Calculated properties

SiCl4 adsorbed on Si(111), with one OH on each top Si atom, coverage 0.87 per nm², intact | RPA+rSE@PBEsol//r2SCAN+rVV10 (remark: not checked against measurements; an idealized termination) | adsorption energy (negative if bound): -0.32 eV
CH<sub>3</sub>C(CH<sub>3</sub>)C(CH<sub>3</sub>)CH<sub>3</sub>/Ru(10-15) adsorption system | rev-vdW-DF2 (remark: this method missed its lab check) | adsorption energy (negative if bound): -1.94 eV | formation energy (against CH4(g) and H2(g)): 2.54 eV
C<sub>6</sub>H<sub>6</sub>/Ir(111) adsorption system | r2SCAN+rVV10//rev-vdW-DF2 (remark: the same calculation in rev-vdW-DF2 missed its lab check) | adsorption energy (negative if bound): -2.73 eV | formation energy (against CH4(g) and H2(g)): 4.54 eV
atomic H/Ni(111), clean surface, θ = 1.20 nm⁻² | rev-vdW-DF2 (remark: the same calculation in r2SCAN+rVV10 missed its lab check) | adsorption energy (negative if bound): -2.97 eV | adsorption energy (against half a free H2 molecule): -0.54 eV
adsorbed HF on a fluorinated monoclinic HfO<sub>2</sub> (-111) surface carrying 18.3 F atoms per nm², molecular adsorption, coverage 0.76 nm⁻² | ωB97M-V//r2SCAN+rVV10 (remark: not checked against measurements; the surface is metastable, as it has a lower form; a bond of the surface opens) | adsorption energy (negative if bound): -0.73 eV
adsorption system of CF<sub>4</sub> on hydroxylated Al<sub>2</sub>O<sub>3</sub>(0001) (α phase), 15.3 bridging OH nm^-2, molecular adsorption, coverage 0.73 nm⁻² | rev-vdW-DF2//r2SCAN+rVV10 (remark: not checked against measurements) | adsorption energy (negative if bound): -0.20 eV
TiI4 adsorbed on N/Ti-terminated TiN(100) | rev-vdW-DF2 (remark: this method missed its lab check; an adsorbed state has a lower form, perhaps behind a barrier) | adsorption energy (negative if bound): -1.92 eV | formation energy (against Ti(s), HI(g) and H2(g)): -6.41 eV
HNEt2 adsorbed on bare monoclinic ZrO2(-111), molecular adsorption, coverage 0.75 nm⁻² | HSE06-D3//r2SCAN+rVV10 | adsorption energy (negative if bound): -1.61 eV
CH<sub>3</sub>NCH<sub>2</sub>/Mo(110) adsorption system | r2SCAN+rVV10//rev-vdW-DF2 (remark: the same calculation in rev-vdW-DF2 missed its lab check) | adsorption energy (negative if bound): -2.92 eV | formation energy (against CH4(g), NH3(g) and H2(g)): 0.57 eV
(2,4-dimethylpentadienyl)(ethylcyclopentadienyl)ruthenium adsorbed on α-cristobalite SiO2(101) with 2.4 OSiMe3 and 2.4 OH per nm², molecular adsorption, coverage 0.61 nm⁻² | r2SCAN+rVV10 (remark: not checked against measurements; distant slab atoms move, so it may depend on the cell's size; one of several forms of this termination) | adsorption energy (negative if bound): -0.59 eV
SiF3CH3 adsorbed on Si-terminated NiSi2(111) | RPBE//rev-vdW-DF2 (remark: the same calculation in rev-vdW-DF2 missed its lab check) | adsorption energy (negative if bound): 0.12 eV | formation energy (against CH4(g), SiH4(g), HF(g) and H2(g)): -3.26 eV
Sn(NMe2)4 adsorbed on β-Si3N4(0001) with 6.0 NH2 and 6.0 NH per nm², molecular adsorption, coverage 0.67 nm⁻² | r2SCAN+rVV10 (remark: not checked against measurements) | adsorption energy (negative if bound): -0.91 eV
EtSH adsorbed on a free monolayer of MoS2, with one top S in 16 missing, molecular adsorption, coverage 0.72 nm⁻² | rev-vdW-DF2//r2SCAN+rVV10 (remark: not checked against measurements) | adsorption energy (negative if bound): -0.48 eV
MgCp2 adsorbed on Ge(100)-(2×1), with one Cl on each dimer atom, molecular adsorption, coverage 0.78 nm⁻² | ωB97M-V//r2SCAN+rVV10 (remark: not checked against measurements; at best metastable, as a reacted form is lower in r2SCAN+rVV10) | adsorption energy (negative if bound): -0.55 eV
SiMe2(NMe2)2 adsorbed on diamond(100)-(2×1), with one H on each dimer atom, coverage 0.99 per nm², intact | ωB97M-V//r2SCAN+rVV10 (remark: not checked against measurements) | adsorption energy (negative if bound): -0.64 eV
hexafluoroacetylacetone (enol) adsorbed on bare Si0.5Ge0.5(100), with buckled dimers (p(2×2)), molecular adsorption, coverage 0.82 nm⁻² | rev-vdW-DF2//r2SCAN+rVV10 (remark: the same calculation in r2SCAN+rVV10 missed its lab check; one random arrangement of the alloy) | adsorption energy (negative if bound): -2.11 eV